Compound	Symmetry	System	Method	Remark	Result
ZnAg2Sr	R-3m, rhombohedral	neutral V_{Zn}, 32-atom simulation cell, with respect to the elemental phases	DFT (LDA)	doubtful: it includes the strain energy of another functional's geometry	formation energy 1.64 eV
Zn5PtLa6(1 0 0)	Cmmm, orthorhombic	t_film = 7.8 Å	r2SCAN+rVV10	-	calculated band gap 0.00 eV
PbCsAs(0 1 0)	R3m, rhombohedral	t_film = 6.5 Å	DFT-HSE06	-	calculated band gap 0.90 eV
ordered In0.5Al0.5Sb	R3m, rhombohedral	Si_{Al} (site 2 of 2), 1/8 substitution	DFT (LDA)	doubtful: it includes the strain energy of another functional's geometry	substitution energy 1.47 eV
Rb4SSe	R-3m	(11-20) surface, 5.5 Å film	PBEsol+D3(BJ)	-	E_vac − E_CBM 1.50 eV
Zn2Li2Rb2TeS3	C2, monoclinic	-	DFT-HSE06	-	cell volume per atom 24.3 Å³/atom
In3RhCa2	R-3m, rhombohedral	-	DFT-HSE06	-	electronic density of states near the Fermi level (within about 0.4 eV) 0.403 states/eV per atom
Sn2Ni(0 1 0)	Pnma, orthorhombic	t_film = 6.0 Å	DFT-PBEsol	doubtful	electronic density of states near the Fermi level (within about 0.2 eV) 0.709 states/eV per atom
Pb3Zr2TiO9	P3m1	neutral O vacancy (next to 1 Ti and 1 Zr), 30-atom cell	SCAN0	-	calculated occupied-unoccupied gap 2.048 eV
Ag6Sr2Ba	P6/mmm, hexagonal	-	r2SCAN+SOC	-	electronic density of states near the Fermi level (within about 0.4 eV) 0.392 states/eV per atom
Hf4CN3	P4/mmm	-	DFT-HSE06	-	calculated band gap 0.00 eV
Pt12ScMg3	P4/mmm, tetragonal	neutral V_{Pt} (site 3 of 5), 32-atom simulation cell, with respect to the elemental phases	DFT-PBEsol	-	formation energy 2.07 eV